Dy2RuB6 (Pbam, No. 55), (041) surface plane, B termination above 2 B; r2SCAN meta-GGA; surface relaxation Δz of the outer B atoms (relative to the slab center, outward positive) -0.23 angstrom
double perovskite Sr2YSbO6, V(O) defect, Wyckoff 4e, x = 0.19, y = 0.02, z = 0.27; r2SCAN with HSE06 band edges (remark: further charges may be stable); E_ZPL (electron capture, initial charge +1) 2.94 eV; reorganization energy for electron capture by the q = +1 defect 1.32 eV; average phonon energy for electron capture in charge state +1 54 meV; lower bound on the Huang–Rhys factor S for electron capture in charge state +1 24.3; classical ΔE_b for nonradiative electron capture at charge +1 0.50 eV; luminescence band maximum for radiative capture of an electron by the defect with charge +1 1.62 eV
half-Heusler ScNiBi (F-43m), (110) surface, ending in ScNiBi over ScNiBi, from the bulk band edges; r2SCAN meta-GGA; ionization potential (IP) 3.82 eV
Sc4O (Cmce, No. 64), (010) surface plane, Sc termination above Sc and O; r2SCAN meta-GGA; surface relaxation Δz of the outer Sc atoms (relative to the slab center, outward positive) -0.07 angstrom
ZrNb5C5 (C2/m, No. 12), (101) surface plane, ZrNb5C5 termination above ZrNb5C5; r2SCAN meta-GGA; γ_surf 1.89 J/m^2
Sr3CuIrO6 (C2/c), (010) surface, ending in Sr2O2 over Sr; r2SCAN meta-GGA; γ_surf 1.06 J/m^2
β-Ga2O3, C(O)–Mg(Ga) pair; HSE06 hybrid DFT (remark: the host may rearrange around C_O–Mg_Ga(+3)); binding energy (positive means attraction) for (C(O)–Mg(Ga))^{3+} from C(O)^{4+} + Mg(Ga)^{-} 1.04 eV
BN1−xPx (x = 0.125) (P63/mmc, No. 194), random mixed crystal; HSE06 hybrid DFT (remark: The cell didn't keep the structure that is given, since its atoms moved up to 1.7 Å from their sites, so its values are those of a distorted form); computed band gap with SOC 4.47 eV
CaTa4O11 (P6322, No. 182), (10-10) surface plane, 2 O termination above 2 O and 2 Ta, from the bulk band edges; HSE06 hybrid DFT; ionization potential (IP) 7.89 eV
ZnS (F-43m), Co migration by the interstitial mechanism, zinc-blende, charge +1, unpaired electrons: 2; HSE06 hybrid DFT; 3D migration energy barrier E_m 0.66 eV
Cu2MgO4 (I41/a, No. 88), (211) surface plane, O termination above O and MgO; r2SCAN meta-GGA; E_vac − E_F 6.02 eV
Ti2VO6 (P42/mnm), (100) surface, ending in 3 O over Ti2V; r2SCAN+U; computed energy gap at the surface 0.72 eV
C8H10Cl2MnN4O2 (C2/c, No. 15), (010) surface plane, 2 Cl termination above 4 H (out of C2H4N2), 2 H, 2 O (out of MnC2H2O2), MnC2H2 (out of MnC2H2O2), C2N2 (out of C2H4N2) and 2 C; r2SCAN+rVV10; sphere-integrated magnetic moment of the topmost manganese atoms 4.24 Bohr magnetons
La3Ga5SnO14 (P321, No. 150), Zr(La) defect; HSE06 hybrid DFT (remark: By its imaginary polar vibration the perfect crystal would distort at 0 K, and these numbers are for the undistorted form); trap level E_t − E_v (2+/+) 0.80 eV; trap depth E_c − E_t (2+/+) 4.37 eV; trap level E_t − E_v (+/−) 4.32 eV; trap depth E_c − E_t (+/−) 0.86 eV
ullmannite-type IrSbSe, V(Se) defect; r2SCAN with HSE06 band edges (remark: further charges may be stable); trap level E_t − E_v (2+/+) 0.49 eV; trap depth E_c − E_t (2+/+) 1.42 eV; trap level E_t − E_v (+/0) 0.58 eV; trap depth E_c − E_t (+/0) 1.32 eV; trap level E_t − E_v (0/−) 1.57 eV; trap depth E_c − E_t (0/−) 0.34 eV
PdGeS3 (C2/m, No. 12), Ge(Pd) defect; r2SCAN+rVV10 with HSE06 band edges (remark: further charges may be stable); PL band width W(300 K) for electron capture by the +1 state 0.23 eV
SrCu2(BO3)2 (I-42m, No. 121), (101) surface plane, O termination above Cu, from the bulk band edges; r2SCAN meta-GGA; electron affinity 3.70 eV
Ca3VN3 (Cmcm), (001) surface, ending in Ca3VN3 over Ca3VN3; r2SCAN meta-GGA; surface relaxation Δz of the outer Ca atoms (relative to the slab center, outward positive) -0.06 angstrom; surface relaxation Δz of the outer V atoms (relative to the slab center, outward positive) 0.02 angstrom; surface relaxation Δz of the outer N atoms (relative to the slab center, outward positive) -0.10 angstrom
MgS2O7 (P-1, No. 2), (01-1) surface plane, O termination above S and O; r2SCAN meta-GGA; γ_surf 0.28 J/m^2
CuAl0.5Sc0.5O2 (R-3m), random alloy; HSE06 hybrid DFT; computed band gap with SOC 3.52 eV; computed min. direct gap 3.66 eV; computed band gap bowing parameter 0.95 eV
InGaZnO4 (P2/m, No. 10), F(O)–N(O) pair, alloy in an ordered configuration; PBE0; trap level E_t − E_v (3+/+) 0.87 eV; trap level E_t − E_v (+/0) 1.93 eV
NaLiCO3 (P1, No. 1), (011) surface plane, Na termination above Na and O, from the bulk band edges; r2SCAN meta-GGA; ionization potential (IP) 4.93 eV
ordered Hf0.875Ti0.125O2 (P1, No. 1), Dy(Hf) defect, at (0.97, 0.99, 0.49), Wyckoff 1a; r2SCAN with HSE06 band edges; PL band width W(300 K) for electron capture by the 0 state 0.69 eV
FeGe2 (C2/m, No. 12), (20-1) surface plane, Ge termination above Ge and Fe; r2SCAN meta-GGA; sphere-integrated magnetic moment of the topmost iron atoms 2.46 Bohr magnetons
SrVF6 (P-1, No. 2), (10-1) surface plane, F termination above F and F; r2SCAN+U; sphere-integrated magnetic moment of the topmost vanadium atoms 0.76 Bohr magnetons
BeS (P63mc, No. 186), (11-20) surface plane, BeS termination above BeS; r2SCAN meta-GGA; γ_surf 0.70 J/m^2
Ta6O13(TeO3)2 (P63/m), interstitial Te; r2SCAN+rVV10 with HSE06 band edges (remark: further charges may be stable); number of unpaired spins in charge state +4 0.00; number of unpaired spins in charge state +2 0.00; number of unpaired spins in charge state -1 1; number of unpaired spins in charge state -2 0.00
C8H20Cl4N2Pb (P21/c, No. 14), S(Cl) defect, Wyckoff 4e, x = 0.04, y = 0.69, z = 0.22; r2SCAN+rVV10 with HSE06 band edges (remark: further charges may be stable; By its imaginary polar vibration the perfect crystal would distort at 0 K, and these numbers are for the undistorted form); trap level E_t − E_v (0/−) 1.71 eV; trap depth E_c − E_t (0/−) 2.18 eV
Si, Se(Si)–V(Si) pair; HSE06 hybrid DFT; trap level E_t − E_v (+/0) 0.56 eV; trap depth E_c − E_t (+/0) 0.59 eV; trap level E_t − E_v (0/−) 1.03 eV; trap depth E_c − E_t (0/−) 0.12 eV
BaAl2O4 (P6322, No. 182), V(O) defect, 2c site (1/3, 2/3, 0.25); r2SCAN with HSE06 band edges (remark: further charges may be stable; The perfect crystal gains by a distortion that a defect or a carrier set off in another calculation, so it is probably unstable at 0 K, and these numbers are for the undistorted form); number of unpaired spins in charge state +2 0.00; number of unpaired spins in charge state +1 1; number of unpaired spins in charge state 0 0.00
Mg2In2Se5 (P-3m1, No. 164), vanadium on the Mg site, optimal growth conditions for forming the defect; r2SCAN+rVV10 with HSE06 band edges; E_form at the VBM (q = +3) -0.86 eV; E_form at the VBM (q = +2) -1.02 eV; E_form at the VBM (q = +1) -0.80 eV; E_form at the VBM (q = 0) 0.22 eV
α-Al2O3, N(O)–V(O) pair; r2SCAN meta-GGA (remark: at or just beyond a band edge in HSE06); trap level E_t − E_v (−/3−) 7.51 eV